DFT results

ordered Hg0.75Cd0.25Se (space group R3m), constrained to the Hg3ZnSe4 lattice
functional: CAM-B3LYP
theoretical band gap: 2.4 eV